Computed values

PET-MAD corrected by r2SCAN+rVV10, by classical dynamics run on Br₆Na₃Sc (P-31c, no. 163) finished: log10 Na self-diffusivity (or upper limit) in MD simulations with a DFT-corrected force field at T = 600 K and 2% Na-site vacancy concentration = -6.68 cm²/s, log₁₀ of the 600 K Na ionic conductivity σ (Na vacancy fraction 2%, may be an upper limit) = -2.16 log₁₀ of S/cm
PET-MAD corrected by r2SCAN, by classical dynamics run on BaNa₃O₄Y (Cm, no. 8), element: Na, temperature: 600, vacancies: 2 (remark: perhaps an upper limit) finished: log10 Na self-diffusivity (or upper limit) in MD simulations with a DFT-corrected force field at T = 600 K and 2% Na-site vacancy concentration = -6.58 cm²/s
PET-MAD corrected by r2SCAN, by classical dynamics run on ClNa₃O₄W (P4/nmm, no. 129) (remark: an upper limit) finished: log10 Na self-diffusivity (or upper limit) in MD simulations with a DFT-corrected force field at T = 600 K and 2% Na-site vacancy concentration = -7.41 cm²/s, log₁₀ of the 600 K Na ionic conductivity σ (Na vacancy fraction 2%, may be an upper limit) = -2.58 log₁₀ of S/cm